DFT results

* gallium(III) nitride, arsenic replacing nitrogen next to boron replacing gallium, charge +2, C1 symmetry: r²SCAN average distance between the defect B atom and 3 neighboring N atoms 1.540 Å, total spin magnetic moment 0 μ_B
* wurtzite AlN (P63mc), B on Al's site next to a vacancy of N, charge +2, Cs symmetry: RPBE at r2SCAN's lattice average distance between the defect B atom and 3 neighboring N atoms 1.528 Å